Cr<sub>3</sub>Fe intermetallic [Fm-3m, #225] / MEAM (force field) (remark: not the ground state) / energy of mixing from Cr and Fe in the Im-3m structure: 80.94 meV/atom